Calculated properties

Calculations on the Si/Ti-terminated (0001) face of Ti5Si3 with one germanium atom substituted at a top-layer silicon site with rev-vdW-DF2 yield a vertical offset of Ge above the highest atoms of the clean substrate of 0.12 angstrom, a Ge off-centering distance of 0.12 angstrom, a nearest Ge–Ti separation of 2.57 angstrom, a Bader net atomic charge Q(Ge) of -1.32 e and a greatest distance moved by a host atom of 0.04 angstrom.